Simulation summary

optB88-vdW//PBE0-D3(BJ) predicts that the gas-phase reaction Al(N(CH3)2)3 → AlH(N(CH3)2)2 + CH3NCH2 (remark: not checked against measurements) has a reaction enthalpy ΔrH at T = 298 K of 154.8 kJ mol⁻¹.
CCSD(T)//ωB97X-D3(BJ) gives the gas-phase oxidative addition CuCp + Si2H6 → Cu(SiH3)2Cp (remark: the same calculation in ωB97M-V missed its lab check on transition metals' reaction enthalpies; the bond is only partly broken in the product) an enthalpy change of the reaction at 298 K of -134.1 kJ mol⁻¹.
CCSD(T)//ωB97X-D3(BJ) gives the gas-phase ligand exchange SiH2I2 + AlH3 → SiH3I + AlH2I (remark: not checked against measurements) an enthalpy change of the reaction at 298 K of -75.9 kJ mol⁻¹.
CCSD(T)//PBE0-D3(BJ) predicts that the gas-phase reaction Zn(iBu)Cl → ZnHCl + Me2C=CH2 (remark: not checked against measurements) has a reaction enthalpy ΔHr at T = 298 K of 106.8 kJ mol⁻¹.
ωB97M(2)//PBE0-D3(BJ) predicts that the gas-phase reaction SiH3Br → SiH2Br + H (remark: not checked against measurements) has a reaction enthalpy ΔrH at T = 298 K of 382.8 kJ mol⁻¹.
r²SCAN-D4//ωB97X-D3(BJ) gives the exchange reaction ScCl3(g) + AlI3(g) → ScCl2I(g) + AlClI2(g) (remark: not checked against measurements) an enthalpy change of the reaction at 298 K of -0.5 kJ mol⁻¹.
r²SCAN-D4//ωB97X-D3(BJ) gives the gas-phase reaction WF6 + SiF(OH)(OSiH3)2 → W(OSiF(OSiH3)2)F5 + HF (second reactant: a molecular model of a silanol beside a fluoride; surface modeled: silica) (remark: not checked against measurements) an enthalpy change of the reaction at 298 K of 0.1 kJ mol⁻¹.
ωB97M(2)//PBE0-D3(BJ) predicts that the gas-phase reaction B(nBu)Cl2 → BHCl2 + C4H8 (C4H8: 1-butene) (remark: not checked against measurements) has a reaction enthalpy ΔHr at T = 298 K of 137.4 kJ mol⁻¹.
ωB97M(2)//PBE0-D3(BJ) predicts that the gas-phase reaction CoF2 → CoF + F has a reaction enthalpy ΔrH at T = 298 K of 517.0 kJ mol⁻¹.
CCSD(T)//ωB97X-D3(BJ) gives the vapor-phase oxidative addition (OA) step IrCl(CO)2 + Si2H6 → Ir(SiH3)2Cl(CO)2 (remark: the same calculation in ωB97M-V missed its lab check on transition metals' reaction enthalpies) an enthalpy change of the reaction at 298 K of -154.9 kJ mol⁻¹.
r²SCAN-D4//PBE0-D3(BJ) predicts that the gas-phase reaction AlH2(OiPr) → AlH3 + Me2CO (remark: not checked against measurements) has a reaction enthalpy ΔHr at T = 298 K of 188.0 kJ mol⁻¹.
CCSD(T)//ωB97X-D3(BJ) gives the reaction of Pt(CH2CHCH2)2 with HCl to form Pt(CH2CHCH2)Cl and CH3CHCH2 in the gas phase (remark: the same calculation in ωB97M-V missed its lab check on transition metals' reaction enthalpies) an enthalpy change of the reaction at 298 K of -16.4 kJ mol⁻¹.
r²SCAN-D4//PBE0-D3(BJ) gives the gas-phase reaction CH2CHCHCH2 → CH2CHCCH2 + H a reaction enthalpy ΔrH at T = 298 K of 389.2 kJ mol⁻¹.
ωB97M-V//ωB97X-D3(BJ) gives the exchange reaction Al(CH3)2Cl(g) + AlH(CH3)2(g) → AlH(CH3)Cl(g) + Al(CH3)3(g) (remark: not checked against measurements) an enthalpy change of the reaction at 298 K of 4.6 kJ mol⁻¹, a ΔGr at 1 bar and 100 °C of 6.7 kJ mol⁻¹, a ΔGr at 1 bar and 200 °C of 7.3 kJ mol⁻¹, a ΔGr at 1 bar and 300 °C of 7.8 kJ mol⁻¹ and a ΔGr at 1 bar and 400 °C of 8.3 kJ mol⁻¹.
r²SCAN-D4//PBE0-D3(BJ) gives the gas-phase reaction Be(OiPr)2 → BeH(OiPr) + Me2CO (remark: not checked against measurements) a reaction enthalpy ΔHr at T = 298 K of 185.9 kJ mol⁻¹.
PBE0-D3(BJ) predicts that the gas-phase reaction Pb(OEt)4 → Pb(OH)(OEt)3 + C2H4 (remark: not checked against measurements) has a reaction enthalpy ΔHr at T = 298 K of 72.1 kJ mol⁻¹ and a ΔS(298 K, 1 bar) for the reaction of 169 J/(mol K).